Calculated properties

crystal & system & functional & remark & result \\
\hline
aqueous-phase reaction of H$_{3}$PO$_{4}$ with SiH$_{3}$–NHSiH$_{3}$ (hydrogen-rich nitride or polysilazane cluster model) that breaks the Si–N bond & associative pathway, 3 additional explicit waters, etchant concentration 1 mol/L & PBE0-D3(BJ)/SMD//B3LYP-D4 & this method missed its lab check; rough, as its top isn't a saddle; ωB97M-V's Si-N barriers are far below those from measured etch rates & Gibbs energy barrier at 25 °C (largest rise from the reactants or any minimum reached first) 53.1 kJ/mol; log10 of the Eyring rate per bond in s⁻¹ (25 °C, 1 mol/L of etchant) 3.5 \\
the aqueous cleavage of the Si-O bond of Si(OSiH3)(OH)2-OH (a cluster model of SiO2) by acid hydrolysis with H3O⁺ & 3 further explicit waters, etchant at 1 mol/L, associative path & LC-ωPBE-D3(BJ)/SMD//B3LYP-D4 & this method missed its lab check; probably too high, as the hydronium must stay beside the bond & Gibbs energy barrier at 25 °C (largest rise from the reactants or any minimum reached first) 72.7 kJ/mol; log10 of the Eyring rate per bond in s⁻¹ (25 °C, 1 mol/L of etchant) 0.1 \\
H$_{3}$PO$_{4}$-induced splitting of ScCl$_{2}$(H$_{2}$O)-OSc(OH)$_{2}$(H$_{2}$O) (Sc$_{2}$O$_{3}$ model cluster) at its Sc–O bond under aqueous conditions & microsolvated by 3 extra waters, 1 mol/L etchant, metal binds the entering ligand first & ωB97M-V/SMD//B3LYP-D4 & this method missed its lab check; the metal has fewer neighbors than in many solids, so may react far more easily than its film; the metal may hold too few waters; ωB97M-V's barriers on metals are below measured ones; forms with a further bridge, which can be much lower, were left out & Gibbs energy barrier at 25 °C (largest rise from the reactants or any minimum reached first) 46.3 kJ/mol; log10 of the Eyring rate per bond in s⁻¹ (25 °C, 1 mol/L of etchant) 4.7 \\
germanium–germanium bond cleavage of Ge(OH)$_{3}$–GeH$_{3}$ by acid hydrolysis with H$_{3}$O⁺ in water, modelling germanium & 3 additional explicit water molecules, 1 M etchant, direct pathway without an adduct, not the lowest path found & ωB97M-V/SMD//B3LYP-D4 & this method missed its lab check; probably too high, as the hydronium must stay beside the bond; ωB97M-V's barriers for Ge and SiGe are far above those from measured etch rates & Gibbs energy barrier at 25 °C (largest rise from the reactants or any minimum reached first) 208.8 kJ/mol \\
aqueous-phase Ge-O bond scission by H$_{3}$PO$_{4}$ in the SiGe oxide model cluster Ge(OH)F$_{2}$-OSiH$_{3}$ & 3 extra explicit H2O, [etchant] = 1 M, associative alternative to the lowest pathway found & PBE0-D3(BJ)/SMD//B3LYP-D4 & this method missed its lab check & Gibbs energy barrier at 25 °C (largest rise from the reactants or any minimum reached first) 39.6 kJ/mol \\
H$_{2}$O$_{2}$/HCl oxidation of the Si-Si bond in SiH(OSiH$_{3}$)$_{2}$-SiH$_{3}$, a cluster model of the native oxide on silicon, in water & one-step oxidation by 1 molar preassociated etchant with 3 added explicit waters & PBE0-D3(BJ)/SMD//B3LYP-D4 & this method missed its lab check & Gibbs energy barrier at 25 °C (largest rise from the reactants or any minimum reached first) 108.0 kJ/mol; log10 of the Eyring rate per bond in s⁻¹ (25 °C, 1 mol/L of preassociated etchant) -6.1 \\
the aqueous oxidation of the Ge-Si bond of Ge(SiH3)2(OH)-SiH3 (a cluster model of SiGe) by H2SO5 & 3 further explicit waters, etchant at 1 mol/L, its parts already together, one-step oxidation & ωB97M-V/SMD//B3LYP-D4 & this method missed its lab check; ωB97M-V's barriers for Ge and SiGe are far above those from measured etch rates & Gibbs energy barrier at 25 °C (largest rise from the reactants or any minimum reached first) 77.3 kJ/mol; log10 of the Eyring rate per bond in s⁻¹ (25 °C, 1 mol/L of preassociated etchant) -0.7 \\
Si–N bond cleavage in the silicon nitride cluster model Si(OH)$_{2}$F-NHSiH$_{3}$ by two HF molecules in aqueous solution & 1 M pre-complexed etchant, +3 explicit H2O, associative route & r2SCAN-D4/SMD//B3LYP-D4 & this method missed its lab check; ωB97M-V's Si-N barriers are far below those from measured etch rates & Gibbs energy barrier at 25 °C (largest rise from the reactants or any minimum reached first) 38.0 kJ/mol; log10 of the Eyring rate per bond in s⁻¹ (25 °C, 1 mol/L of preassociated etchant) 6.1 \\
the aqueous oxidation of the Si-Si bond of SiH(SiH3)(OH)-SiH3 (a cluster model of silicon) by H2O2 with HF & 3 further explicit waters, etchant at 1 mol/L, its parts already together, one-step oxidation & ωB97M-V/SMD//B3LYP-D4 & this method missed its lab check & Gibbs energy barrier at 25 °C (largest rise from the reactants or any minimum reached first) 98.0 kJ/mol; log10 of the Eyring rate per bond in s⁻¹ (25 °C, 1 mol/L of preassociated etchant) -4.4 \\
HF-induced splitting of Zr(OH)$_{3}$-OZr(OH)$_{3}$ (ZrO$_{2}$ model cluster) at its Zr–O bond under aqueous conditions & 4 additional explicit waters, etchant concentration 1 mol L⁻¹, via initial coordination of the entering ligand to the metal, not the lowest route located & ωB97M-V/C-PCM//B3LYP-D4 & this method missed its lab check; the metal has fewer neighbors than in many solids, so may react far more easily than its film; the metal may hold too few waters; ωB97M-V's barriers on metals are below measured ones; forms with a further bridge, which can be much lower, were left out & Gibbs energy barrier at 25 °C (largest rise from the reactants or any minimum reached first) 67.3 kJ/mol \\
water-induced Si–O bond scission in aqueous Si(OSiH$_{3}$)(OH)$_{2}$-OSiH$_{3}$ (a molecular model of SiO$_{2}$) & no additional explicit waters, 1 M etchant, associative alternative to the lowest path found & DLPNO-CCSD(T)/CBS//B3LYP-D4 plus ωB97M-V/SMD solvation & this method missed its lab check & Gibbs energy barrier at 25 °C (largest rise from the reactants or any minimum reached first) 154.4 kJ/mol \\
HF-induced Ga–O cleavage of Ga(OH)$_{2}$(H$_{2}$O)–OSn(OH)$_{3}$ in the aqueous phase (cluster representing an oxide of In, Ga, Zn or Sn, such as IGZO or ITO) & microsolvated by 3 extra waters, 1 mol/L etchant, metal binds the entering ligand first & r2SCAN-D4/SMD//B3LYP-D4 & this method missed its lab check; the metal has fewer neighbors than in many solids, so may react far more easily than its film; the metal may hold too few waters; ωB97M-V's barriers on metals are below measured ones; forms with a further bridge, which can be much lower, were left out & Gibbs energy barrier at 25 °C (largest rise from the reactants or any minimum reached first) 32.9 kJ/mol; log10 of the Eyring rate per bond in s⁻¹ (25 °C, 1 mol/L of etchant) 7.0 \\
the aqueous cleavage of the Ge-Si bond of GeH2(SiH3)-SiH3 (a cluster model of SiGe) by water & no further explicit waters, etchant at 1 mol/L, direct path with no adduct & ωB97M-V/SMD//B3LYP-D4 & this method missed its lab check; ωB97M-V's barriers for Ge and SiGe are far above those from measured etch rates & Gibbs energy barrier at 25 °C (largest rise from the reactants or any minimum reached first) 214.6 kJ/mol; log10 of the Eyring rate per bond in s⁻¹ (25 °C, in pure water) -24.8 \\
aqueous Si-C bond cleavage of SiF$_{3}$-CH=CH$_{2}$ by OH⁻ (cluster model of an as-deposited or plasma-treated low-k film) & associative pathway, 3 additional explicit waters, etchant concentration 1 mol/L & PBE0-D3(BJ)/SMD//B3LYP-D4 & this method missed its lab check & Gibbs energy barrier at 25 °C (largest rise from the reactants or any minimum reached first) 124.8 kJ/mol; log10 of the Eyring rate per bond in s⁻¹ (25 °C, 1 mol/L of etchant) -9.1 \\
aqueous W–N bond cleavage by HF and H$_{3}$O⁺ in the WO$_{2}$(OH)-NHWO$_{2}$OH cluster model of an oxidized tungsten nitride surface & pathway via initial coordination of the entering group to the metal, an alternative to the lowest one located, 3 additional explicit waters, preassembled etchant at 1 mol/L & r2SCAN-D4/SMD//B3LYP-D4 & this method missed its lab check; the metal has fewer neighbors than in many solids, so may react far more easily than its film; the metal may hold too few waters; ωB97M-V's barriers on metals are below measured ones; forms with a further bridge, which can be much lower, were left out & Gibbs energy barrier at 25 °C (largest rise from the reactants or any minimum reached first) 22.7 kJ/mol \\
aqueous-phase Si–H bond breaking induced by NH$_{2}$O⁻ in the Si(GeH$_{3}$)$_{3}$–H cluster representing SiGe & 3 extra explicit H2O, [etchant] = 1 M, associative alternative to the lowest pathway found & PBE0-D3(BJ)/SMD//B3LYP-D4 & this method missed its lab check; the vibrations don't confirm a saddle & Gibbs energy barrier at 25 °C (largest rise from the reactants or any minimum reached first) 78.5 kJ/mol \\
the aqueous cleavage of the Ge-Se bond of GeH2(OH)-SeGeH3 (a cluster model of GeSe) by water & 3 further explicit waters, in pure water, direct path with no adduct & LC-ωPBE-D3(BJ)/SMD//B3LYP-D4 & this method missed its lab check & Gibbs energy barrier at 25 °C (largest rise from the reactants or any minimum reached first) 74.2 kJ/mol; log10 of the Eyring rate per bond in s⁻¹ (25 °C, in pure water) -0.2 \\
breaking of the In-O bond in a cluster model of In$_{2}$O$_{3}$, InCl$_{2}$(H$_{2}$O)-OIn(OH)$_{2}$(H$_{2}$O), by aqueous H$_{2}$O$_{2}$ along a pathway that preserves the latter's O-O bond & 3 additional explicit waters, etchant concentration 1 mol L⁻¹, via initial coordination of the entering ligand to the metal, not the lowest route located & PBE0-D3(BJ)/SMD//B3LYP-D4 & this method missed its lab check; the metal has fewer neighbors than in many solids, so may react far more easily than its film; the metal may hold too few waters; ωB97M-V's barriers on metals are below measured ones; forms with a further bridge, which can be much lower, were left out & Gibbs energy barrier at 25 °C (largest rise from the reactants or any minimum reached first) 35.6 kJ/mol \\
oxidation of the Ge–Ge bond in the Ge model cluster Ge(GeH$_{3}$)(OH)$_{2}$-GeH$_{3}$ by aqueous Br$_{2}$ & one-step oxidation pathway at c$_{etchant}$ = 1 M, model with 3 additional explicit H₂O & r2SCAN-D4/SMD//B3LYP-D4 & this method missed its lab check; ωB97M-V's barriers for Ge and SiGe are far above those from measured etch rates & Gibbs energy barrier at 25 °C (largest rise from the reactants or any minimum reached first) 42.5 kJ/mol; log10 of the Eyring rate per bond in s⁻¹ (25 °C, 1 mol/L of etchant) 5.3 \\
SiH$_{2}$F-SiH$_{3}$ + HF$_{2}$⁻ + NH$_{4}$⁺ (aqueous Si–Si cleavage, Si cluster model) & 3 additional explicit water molecules, 1 M preassociated etchant, alternative associative pathway, not the lowest path found & PBE0-D3(BJ)/SMD//B3LYP-D4 & this method missed its lab check & Gibbs energy barrier at 25 °C (largest rise from the reactants or any minimum reached first) 78.7 kJ/mol \\
water attack on the Si-O bond of Si(OH)$_{2}$-O in the Si(OH)$_{2}$O(SiH$_{2}$O) ring (cluster model for strained SiO$_{2}$), aided by NH$_{3}$, in aqueous solution & 3 extra explicit H2O, [etchant] = 1 M, associative alternative to the lowest pathway found & r2SCAN-D4/SMD//B3LYP-D4 & this method missed its lab check & Gibbs energy barrier at 25 °C (largest rise from the reactants or any minimum reached first) 14.7 kJ/mol \\
reaction in which H$_{2}$O$_{2}$ in water oxidizes the aluminum–phosphorus bond of the AlP model cluster Al(OH)$_{2}$(H$_{2}$O)-PH$_{2}$ & 3 extra explicit H2O, [etchant] = 1 M, multistep oxidation pathway & LC-ωPBE-D3(BJ)/SMD//B3LYP-D4 & this method missed its lab check; B3LYP-D4 and ωB97M-V disagree, so the saddle may be misplaced; the metal has fewer neighbors than in many solids, so may react far more easily than its film; the metal may hold too few waters; ωB97M-V's barriers on metals are below measured ones & Gibbs energy barrier at 25 °C (largest rise from the reactants or any minimum reached first) 95.8 kJ/mol; log10 of the Eyring rate per bond in s⁻¹ (25 °C, 1 mol/L of etchant) -4.0 \\
F⁻-mediated splitting of Si(GeH$_{3}$)(OH)$_{2}$-GeH$_{3}$ (SiGe model cluster) at its Si–Ge bond under aqueous conditions & associative pathway, 2 additional explicit waters, etchant concentration 1 mol/L & ωB97M-V/C-PCM//B3LYP-D4 & this method missed its lab check; ωB97M-V's barriers for Ge and SiGe are far above those from measured etch rates & Gibbs energy barrier at 25 °C (largest rise from the reactants or any minimum reached first) 16.4 kJ/mol; log10 of the Eyring rate per bond in s⁻¹ (25 °C, 1 mol/L of etchant) 9.9 \\
HF$_{2}$⁻-induced splitting of GaF$_{2}$(H$_{2}$O)-NHGa(OH)$_{2}$(H$_{2}$O) (GaN model cluster) at its Ga–N bond under aqueous conditions & microsolvated by 3 extra waters, 1 mol/L etchant, metal binds the entering ligand first & ωB97M-V/C-PCM//B3LYP-D4 & this method missed its lab check; rough, as its top isn't a saddle; the metal has fewer neighbors than in many solids, so may react far more easily than its film; the metal may hold too few waters; ωB97M-V's barriers on metals are below measured ones; forms with a further bridge, which can be much lower, were left out & Gibbs energy barrier at 25 °C (largest rise from the reactants or any minimum reached first) 44.1 kJ/mol; log10 of the Eyring rate per bond in s⁻¹ (25 °C, 1 mol/L of etchant) 5.1 \\